Calculations on an atomically thin sheet of CrNbS$_2$Se$_2$ [#10] (1-layer slab) with PBE yield a WF of 5.36 eV. Calculations on a neutral arsenic vacancy (V$_{As}$) (site 5 of 6) in ordered ZrAs$_{1.5}$P$_{0.5}$ [#6] (cell size N$_{atoms}$ = 24) with PBEsol yield a mean density of states in a window of roughly ±0.4 eV centred on E$_F$ of 0.314 states/eV per atom. With r2SCAN, we obtain for an atomically thin sheet of WSTe [#160] (1-layer slab) a computed E$_g$^dir of 1.780 eV. With TPSS, we obtain for a neutral interstitial hydrogen atom (H$_{i}$) in InAl$_5$Sb$_6$ [#21] (24-site supercell, all Δμ = 0 relative to the elemental phases) (remark: doubtful: it includes the strain energy of another functional's geometry) an E$_f$ of 1.23 eV.